With rev-vdW-DF2, we obtain for the reaction Ni(tmeda)Cl2* → Ni(tmeda)Cl* + Cl* on Al/Ni-terminated NiAl(110) precovered with 5.5 C2H5 per nm² (1.64 nm² cell, tmeda: tetramethylethylenediamine) (remark: this method missed its lab check on clean surfaces' barriers; the layer has a lower arrangement that the search missed; the saddle has no imaginary mode on a rigid slab; the layer rearranges into a higher form than its reference, and a lower one may exist; the search may have missed a lower arrangement of the layer; any barrier to entering the layer is left out) an energy of the transition state relative to the gas-phase reactant of -0.52 eV. With PBEsol on HSE06 geometries, we obtain for W on Ga's site in β-Ga2O3 in C2/m (charge 0, spin 3/2, on the Ga site with 6 O at a mean 2.00 Å, about Cs symmetry, nucleus: Ga with 4 O at 1.83 to 1.86 Å, 3.36 Å from the atom with the most spin, mean of 2 alike) a quadrupole coupling eQVzz/h of ⁶⁹Ga of 14.2 MHz and a net spin on the atom (in its Voronoi cell) of 0.011 electrons. Calculations on the aqueous conversion of [TeF3(OH)2]⁻ (distorted square pyramidal, singlet) to [TeOF3]⁻ (seesaw, singlet) (balanced by liquid water) with LC-ωPBE-D3(BJ)/SMD//B3LYP-D4 with no outer waters (remark: not checked against measurements) yield a standard Gibbs energy change at 25 °C of 1.0 kJ/mol. Calculations on the first transition state in the aqueous cleavage of the Ge-Ge bond of GeH2(OH)-GeH3 (a cluster model of germanium) by water (helped by NH3) (3 further explicit waters, etchant at 1 mol/L, associative path; at this point: Ge-O forms and H transfer) with ωB97M-V/SMD//B3LYP-D4 yield a Ge-Ge Wiberg bond order (bond to the leaving group) of 0.97, an intrinsic atomic orbital charge on the central Ge of 0.67 e, an intrinsic atomic orbital charge on the leaving Ge of 0.24 e and a Ge-O Wiberg bond order (forming bond) of 0.22. Calculations on a gain peak (mostly the O-H stretch of hydrogen-bonded OH bonded to Si; the higher in wavenumber of 2 such) in the infrared difference spectrum (after less before, reacting groups only, field normal to the surface, 20 cm-1 line width) of the step Si-O-H* + HfCl4 → Si-O-HfCl3* + HCl (earlier: SiCl4 binds at O-H and loses Cl as HCl, then H2O replaces the grafted group's Cl with OH, releasing HCl (three times)) on α-cristobalite SiO2(101) slab bearing 4.9 single silanols (≡Si-OH) per square nanometer of surface (1.6 nm² cell) with r2SCAN+rVV10 (remark: such values missed their lab check in r2SCAN+rVV10; the product may have lower forms) yield a harmonic wavenumber of 3568 cm-1. With r2SCAN ΔSCF on r2SCAN+rVV10 geometries, we obtain for an N atom (bonded to 3 F, and to Zr of the surface) of intact adsorbed NF3 on hydroxylated monoclinic ZrO2 (-111) facet with 4.5 μ-OH groups per nm² (coverage 0.75 per nm²) (remark: not checked against measurements; at best metastable, as a reacted form is lower; functionals disagree widely) an initial-state part of the N 1s shift (relative to N bonded to 3 F in gaseous NF3) of 0.63 eV. With GGA-PBEsol, we obtain for NiSi2(111)/TiN(111) coincidence interface with Si and N terminations respectively, Ni on a Si site (one antisite atom per 0.88 nm², matched at 7:12 surface cells, rotated by 10.9°, TiN strained by -2.8% and -2.8%) (remark: not checked against measurements; an idealized interface, with no sites tried inside the TiN) a segregation energy from a substitutional site in bulk NiSi2 (negative if bound) (most stable site) of 0.56 eV. Calculations on a Ga atom (neighbours O at 1.82, 1.91, 1.94 and 2.03 Å; H at 1.62 Å; nearest metal Ga at 2.99 Å; 1.62 Å from the defect) at interstitial H (charge -1; as H on metal; nearest metals Ga at 1.6 Å, In at 2.0 Å, Ga at 2.7 Å, In at 2.7 Å and Ga at 3.3 Å) in amorphous In-Ga oxide (In:Ga = 1:1) with LAK ΔSCF on r2SCAN geometries (remark: not checked against measurements; a learned potential made the glass; usually not the lowest form at this charge; without the cell's charged background, about 0.2 eV higher per unit of positive charge) yield a core-level Ga 2p binding-energy shift (relative to its element's mean in the defect-free film) of -0.36 eV. With rev-vdW-DF2, we obtain for the reaction cyclo[CCCH2CH2CHCHCH2CH2]* → cyclo[CCCH2CH2CCHCH2CH2]* + H* on Ir(100) a C-H distance in the transition state (breaking bond) of 1.53 Å, a magnitude of the transition state's imaginary frequency (rigid slab) of 760 cm-1, a net Bader charge on the adsorbate in the transition state of -0.51 e and a zero-point correction to the forward barrier of -0.12 eV. Calculations on an O atom (bonded to 1 In and 2 Ga; 2.58 Å from the defect) at interstitial H (charge -1; as H on metal; nearest metals In at 1.8 Å, In at 2.0 Å, Ga at 2.7 Å, Ga at 2.9 Å and Ga at 3.0 Å) in amorphous In-Ga oxide (In:Ga = 1:2) with HSE06 on r2SCAN geometries (remark: such values missed their lab check; a learned potential made the glass; usually not the lowest form at this charge) yield a quadrupole coupling C_Q of ¹⁷O of -5.12 MHz. With PBEsol on HSE06 geometries, we obtain for a complex of Al-site Si and an O vacancy (Si_Al–V_O) in theta-Al2O3 (charge 0, spin 1/2, on the Al site with 4 O at a mean 1.77 Å and the O site with 3 Al at a mean 1.79 Å, about C1 symmetry, nucleus: Al with 3 O at 1.81 to 1.87 Å and 1 Si at 2.45 Å, 2.99 Å from the atom with the most spin) (remark: the isotropic part lacks core polarization) an isotropic ²⁷Al hyperfine coupling a of 46.7 MHz and an axial ²⁷Al hyperfine coupling b (A∥ = a + 2b) of 17.1 MHz. With r2SCAN ΔSCF on r2SCAN+rVV10 geometries, we obtain for a C atom (bonded to 3 H and N; C-N 1.44 Å; one of 2 alike) of intact adsorbed Hf(NMe2)4 on hydroxylated MgO(111) (13.1 bridging OH/nm²) (coverage 1.09 per nm²) (remark: its lab check passed, but had no case like this) a core-level C 1s binding energy (from the vacuum level of the adsorbate-free surface, calibrated to one measured line) of 288.51 eV. With r2SCAN+rVV10, we obtain for the band of the bend of OH bonded to two Hf (the 2nd highest in wavenumber of 3 such; one mode per cell) at the reacting site after the step O-H* + HfCl4 → O-HfCl3* + HCl on hydroxyl-terminated monoclinic HfO2(-111) with 2.3 terminal and 2.3 bridged OH per nm² (1.3 nm² cell) (remark: such values missed their lab check in r2SCAN+rVV10; the product may have lower forms) a harmonic wavenumber of 934 cm-1 and a harmonic wavenumber with D in place of H of 673 cm-1. Calculations on the post-reactive complex for MoO2F2 + SiH(CH3)3 → MoH(O)2F + SiF(CH3)3 (ligand exchange, gas phase) (singlet) with PW6B95-D3(BJ)//ωB97X-D3(BJ) (remark: not checked against measurements) yield an enthalpy at 298 K relative to the separated reactants of -66.9 kJ/mol. Calculations on wurtzite GaN with Be on 25% of the cation sites and Zr on 25% of the cation sites (stress-free, one quasi-random Ga24Be12Zr12N48 cell, uniform polarization reversal through the layered hexagonal structure) with DFT-LDA (remark: the same calculation in r2SCAN+rVV10 missed its lab check; real films switch at far lower fields) yield an intrinsic coercive field from the path's steepest slope (forward) of 23.5 MV/cm and an intrinsic coercive field from the path's steepest slope (backward) of 19.9 MV/cm. Calculations on interstitial F (F_i) in tetragonal TiTaN2 in I41/amd (another low site, F next to 2 Ti and 1 Ta and 4 N, host N displaced off the lattice sites, 0.78 Å from the nearest ideal N site) with r²SCAN (remark: the real crystal is probably full of vacancies, unlike this ideal one) yield a Bader charge of F of -0.83 e and a Bader volume of F of 8.6 Å³. With r2SCAN with HSE06 band edges, we obtain for interstitial Pd (Pd_i) in zircon-type HfSiO4 (in the growth that favours it most, with chemical potentials relative to the elements of 0 eV for Pd) (remark: a lower state may be missing; not checked against measurements) a formation energy with Fermi level at valence band top (charge -4) of 30.14 eV and a formation energy with Fermi level in mid gap of 5.58 eV. Calculations on the Zr–N bond-breaking step in wet etching of surface-oxidized zirconium nitride by aqueous HF with H3O⁺ (ZrF3-NHZr(OH)3 cluster) (3 further explicit waters, etchant at 1 mol/L, its parts already together, a path on which the metal first binds the new group) with ωB97M-V/SMD//B3LYP-D4 (remark: this method missed its lab check; the change with temperature is unreliable; the metal has fewer neighbors than in many solids, so may react far more easily than its film; the metal may hold too few waters; ωB97M-V's barriers on metals are below measured ones; forms with a further bridge, which can be much lower, were left out) yield a Gibbs energy barrier at 80 °C (largest rise from the reactants or any minimum reached first) of 45.6 kJ/mol and a log10 of the Eyring rate per bond in s⁻¹ (80 °C, 1 mol/L of preassociated etchant) of 6.1. Calculations on an O atom (neighbours Ga at 1.86 Å (which has 4 O), Ga at 1.89 Å (4 O), Ga at 1.90 Å (4 O)) in amorphous Ga-Zn-O with Ga:Zn = 2:1 (defect-free, quenched sample 8, 1 eV broadening, energy scale calibrated to ZnO's measured peak) with r2SCAN with a full core hole (remark: such values missed their lab check; a learned potential made the glass) yield an onset of the O K-edge absorption (where the cross-section reaches 0.25 Mb) of 533.15 eV, a centroid of the O K-edge absorption (over 528 to 548 eV) of 539.00 eV, a peak energy of the O K-edge absorption (1st of 3 peaks) of 534.7 eV, a peak energy of the O K-edge absorption (2nd of 3 peaks) of 538.2 eV and a peak energy of the O K-edge absorption (3rd of 3 peaks) of 546.7 eV. Calculations on O-site S (S_O) in α-quartz GeO2 in P3121 (net spin 1 μB at charge +1 and 0 μB at charge 0) with HISS (remark: the same atoms are lower as another defect; such barriers missed their lab check, and real ones can be far lower) yield a classical capture barrier from the configuration-coordinate curves (hole capture at charge 0) of 0.38 eV and a Marcus capture barrier (hole capture at charge 0) of 0.30 eV. With rev-vdW-DF2, we obtain for Cu(100) with subsurface interstitial P (1.7 P atoms/nm², most stable site 2.15 to 4.3 Å deep) a largest displacement of a host atom of 0.83 Å and a strain energy of the host lattice of 2.48 eV. With r²SCAN, we obtain for an O atom (bonded to 2 In and 1 Ga; 3.20 Å from the defect) at interstitial H (charge -1; as a hydroxyl; nearest metals Ga at 2.4 Å, In at 2.7 Å, In at 2.7 Å, In at 2.9 Å and In at 3.1 Å) in a-In–Ga–Zn–O with cation ratio In:Ga:Zn = 4:1:1 (remark: not checked against measurements; a learned potential made the glass; metals trap two of the electrons, and in HSE06 such forms are almost never as stable as charge +1; includes a lasting rearrangement of the glass; without the cell's charged background, about 0.2 eV higher per unit of positive charge; with the core hole its sign may differ) an initial-state O 1s binding-energy shift (relative to its element's mean in the defect-free film) of 0.48 eV and an initial-state O 1s binding-energy shift (relative to the same atom without the defect) of 0.16 eV. With binary-encounter-Bethe (BEB) theory on G0W0 levels//ωB97X-D3(BJ), we obtain for gaseous MoH3 (name: molybdenum trihydride) (remark: not checked against measurements) a total electron-impact ionization cross section at 10 eV of 0.165 Å², a total electron-impact ionization cross section at 12 eV of 0.788 Å², a total electron-impact ionization cross section at 15 eV of 2.34 Å², a total electron-impact ionization cross section at 20 eV of 4.32 Å², a total electron-impact ionization cross section at 30 eV of 6.44 Å² and a total electron-impact ionization cross section at 50 eV of 7.65 Å². Calculations on the reaction Hf(NH2)Cp2Cl2* → HfCp2(NH)Cl2* + H* on Hf/N-terminated HfN(100) with r2SCAN+rVV10//rev-vdW-DF2 (remark: the same calculation in rev-vdW-DF2 missed its lab check; an adsorbate's ring lies on the surface, and has nearly left its metal) yield an activation barrier from the adsorbed reactant of 0.90 eV. With B3LYP-D4/C-PCM with no outer waters, we obtain for [TiO(C6H4NO2)(OH)3]²⁻(aq) (distorted octahedral, singlet, ligand bound by 1 carboxyl O and 1 ring N; ligand, in any protonation state: picolinate) a bond length from Ti to the ligand's ring N of 2.364 Å, a bond length from Ti to the ligand's carboxyl O of 2.477 Å, a bond length from Ti to oxo of 1.686 Å, a shortest bond length from Ti to hydroxide of 1.960 Å and a longest bond length from Ti to hydroxide of 1.975 Å. Calculations on interstitial Cl next to a vacancy of Ti in Ti5Si3 in P63/mcm (vacancy on the 6g Ti site) with RPBE (remark: not checked against measurements; a lower pair with a displaced host atom isn't counted) yield a formation energy relative to that of Cl's most stable site (extreme Ti-rich limit, where a native defect costs no energy) of 3.00 eV, a formation energy relative to that of Cl's most stable site (extreme Si-rich limit, where a native defect costs no energy) of 1.57 eV and a formation energy relative to that of Cl's most stable site (chemical potentials midway between their two extremes) of 2.28 eV. Calculations on a complex of O-site N and In-site Zn (N_O–Zn_In) in cubic In2O3 (charge +2, spin 1, on the In site with 6 O at a mean 2.19 Å, about C1 symmetry, nucleus: N with 1 O at 1.26 Å and 1 Zn at 2.21 Å, part of the defect and with the most spin) with r2SCAN on HSE06 geometries (remark: in a test radical the isotropic part was over 25% off the all-electron value) yield an isotropic ¹⁴N hyperfine coupling a of 35.7 MHz and an axial ¹⁴N hyperfine coupling b (A∥ = a + 2b) of -17.1 MHz. Calculations on rutile GeO2 (P42/mnm) with Ti on 6.25% of the Ge sites (2.2×10²¹ cm⁻³) (periodic array of neutral dopants, at the undoped r2SCAN lattice, no spin-orbit coupling) with LAK on r2SCAN geometries (remark: not checked against measurements) yield a dopant scattering potential for electrons (rms matrix element times cell volume, between states 0.90 Å⁻¹ apart and 1.89 eV from the band edge) of 39 eV Å³. With DD-PBE0 on HSE06 geometries, we obtain for a complex of O-site C and Hf-site Mg (C_O–Mg_Hf) in ordered Hf0.5Zr0.5O2 in Pc (polar orthorhombic phase, Hf and Zr in alternate (001) planes, charge -1, spin 1/2, on the O site with 2 Hf and 1 Zr at a mean 2.11 Å, about C1 symmetry, nucleus: Zr with 6 O at 2.06 to 2.44 Å and 1 C at 2.31 Å, 2.31 Å from the atom with the most spin) (remark: the isotropic part lacks core polarization) an axial ⁹¹Zr hyperfine coupling b (A∥ = a + 2b) of -4.46 MHz. With rev-vdW-DF2, we obtain for an atomic O adsorbate on Si-terminated t-WSi2(112) with 14.5 preadsorbed Si/nm² (1.24 nm² cell) (remark: the surface itself rearranges; the layer rearranges into a lower form than its reference; an adsorbed state may be short-lived; the search may have missed a lower arrangement of the layer) a shortest bond from adsorbate O to surface Si of 1.68 Å. With rev-vdW-DF2, we obtain for Co adatom on clean wz-ZnO(10-10), single-adatom limit (unreacted with the surface) (remark: the same calculation in r2SCAN+rVV10 missed its lab check) a binding energy against the free atom (positive if bound) of 2.58 eV. With ωB97M(2) with measured sublimation enthalpies, we obtain for the reaction W(CO)6(g) + 6 O3(g) → W(s) + 6 CO2(g) + 6 O2(g) (remark: the same calculation in ωB97M-V missed its lab check) a reaction enthalpy at 298 K of -25.14 eV.